Calculated properties

Task: estimate the r²SCAN result for TiNaKF6 (space group No. 149) (+2% biaxial strain in the (10-10) plane).
Answer: volume per atom 16.8 Å^3/atom

Task: estimate the HSE result for ZnSc3O (space group No. 221) (remark: without LO-TO splitting).
Answer: highest optical phonon frequency at Γ 495 cm-1

Task: estimate the LAK result for AlBN2 (space group No. 31) (at 8 GPa).
Answer: volume per atom 7.9 Å^3/atom

Q: What does r2SCAN+D3(BJ) give for Hf2SiPTe2 (space group No. 115)?
A: The average DOS within approximately ±0.2 eV of the Fermi level is 0.209 states/eV per atom.

Q: What does GGA-PBEsol give for GaScN2 (space group No. 1)?
A: The static dielectric constant κ is 12.2.

Task: estimate the MS1 result for Au2Ba4AsP (space group No. 10).
Answer: volume per atom 38.0 Å^3/atom

Task: estimate the GGA-PBEsol result for half-Heusler PtHfGe (+3.6% uniaxial strain along [001]).
Answer: E_strain 9.139 meV atom⁻¹ and uniaxial tensile stress (negative in compression) 4.336 GPa

Q: What does MEAM (force field) give for VPt3 (space group Pm-3m) (+1% uniaxial strain along [111]) (remark: without LO-TO splitting)?
A: The highest optical phonon frequency at Γ is 245 cm-1.

Q: What does GW (G0W0@r2SCAN) give for Al4Se3S3 (space group No. 8) (+1% uniaxial strain along [001])?
A: The theoretical lowest direct band-gap energy E_dir is 2.831 eV.

Task: estimate the r²SCAN result for Al2Mo3TaTi4 (space group No. 99).
Answer: E_f -0.28 eV/atom

Task: estimate the DFT-LDA result for Pb3Sn2S4Se (space group R3m) (-0.8% biaxial strain in the (0001) plane).
Answer: E_strain 0.904 meV atom⁻¹ and average of the two in-plane principal stresses (tension taken as positive) -0.738 GPa

Task: estimate the HSE result for GaRhFeZr (space group No. 216) (at 6 GPa).
Answer: theoretical lowest direct band-gap energy E_dir 0.872 eV